Simulation summary

- monoclinic Sr₅CaAg₄Zn₂ (#12): SOGGA (remark: doubtful: it includes the strain energy of another functional's geometry) E_form -0.13 eV atom⁻¹
- rhombohedral NbSe₂H (#160): r²SCAN+D3(BJ) E_form -0.88 eV atom⁻¹
- BeCd2S3 (P3m1): AM05 (remark: doubtful: it includes the strain energy of another functional's geometry) E_form -0.59 eV atom⁻¹
- monoclinic Ti₂TaC₂ (#15): MACE-MPA-0 (machine-learned potential) E_form -0.76 eV atom⁻¹
- tetragonal Co₂PdSi₂ (#127): PBEsol E_form -0.62 eV atom⁻¹
- orthorhombic Sc₂Ni₂Si (#71): PBEsol E_form -0.75 eV atom⁻¹
- NbCu3 (P4/mmm): r2SCAN E_form 0.06 eV atom⁻¹
- NaBaBO3 (C2/m): LDA (remark: doubtful: it includes the strain energy of another functional's geometry) E_form -2.78 eV atom⁻¹
- NaBaHgBi (F-43m): r2SCAN E_form -0.75 eV atom⁻¹
- cubic Mg₂AuAg (#225): HSE06 (remark: doubtful: it includes the strain energy of another functional's geometry) E_form -0.43 eV atom⁻¹
- monoclinic BaGeP₂Se₈ (#12): PBEsol E_form -0.35 eV atom⁻¹
- orthorhombic RbCN (#59): LDA E_form -0.24 eV atom⁻¹; vs measured: RbCN (Fm-3m): formation enthalpy -117 kJ/mol (298.15 K)